DFT results

Q: What does rigid-ion Morse (force field) give for the (100) surface of Co2Ge3O8 in C2/m (4.8 Å film)?
A: The specific surface energy is 0.87 J/m2.

Q: What does AM05 give for SrBi2HfSO5 in P1?
A: The calculated Eg is 2.37 eV.

Q: What does GGA-PBEsol give for Ir substituting for Pb in tetragonal PbTiO3 in P4mm (1 in 8)?
A: The cell spin magnetic moment is 1 Bohr magnetons and the highest spin magnetic moment among all atomic sites is 0.524 Bohr magnetons.

Q: What does AM05 give for FePd2Al4 in R-3m?
A: The electronic DOS in a window of about ±0.4 eV centered on the Fermi energy is 0.482 states/eV per atom.